Calculated properties

[HSE06@PBE] Sb2Se2Te (No. 160), atomically thin sheet, 2 layers: computed Eg = 0.56 eV
[PW91] rocksalt zinc(II) oxide, (001) slab, 6.4 Å film: computed Eg = 0.81 eV; vs experimental value: bulk ZnO (phase not stated): band gap = 3.44 eV (direct, extrapolated to 0 K)
[PBE] cubic cadmium telluride, (110) slab, 7.0 Å film: computed Eg = 1.47 eV; vs experimental value: bulk CdTe (sphalerite, F-43m): band gap = 1.5 eV (at Γ)
[PBE+D3(BJ)] B32 LiZn, (111) slab, 17.8 Å film: computed Eg = 0.00 eV
[LDA] Sr2PbO4-type cadmium orthostannate, (010) slab, 14.9 Å film: computed Eg = 0.54 eV
[PBEsol] ordered CaInSb0.5As0.5 (No. 6): computed Eg = 0.00 eV
[r2SCAN] ordered Sn0.25Si0.75 (No. 160), (11-20) slab, 10.2 Å film, hydrogen-capped: computed Eg = 1.21 eV
[HSE06+D3(BJ)] β-germanium(IV) nitride (No. 176), (0001) slab, 7.8 Å film: computed Eg = 1.80 eV
[PBE+D3(BJ)] ordered Ge0.5Si0.5O2 (No. 5), (001) slab, 12.7 Å film: computed Eg = 2.87 eV
[BLYP] auric oxide (Au2O3) (No. 43): computed Eg = 0.88 eV
[PBEsol] In3Sn (Cm), (010) surface, 8.3 Å film: computed Eg = 0.00 eV; vs experimental value: bulk In3Sn (I4/mmm): band gap = 0 eV (a metal, no gap)
[PBE+SOC] rhombohedral antimony (No. 166), (0001) slab, 14.7 Å film: computed Eg = 0.00 eV; vs experimental value: bulk Sb (amorphous): band gap = 0.1 eV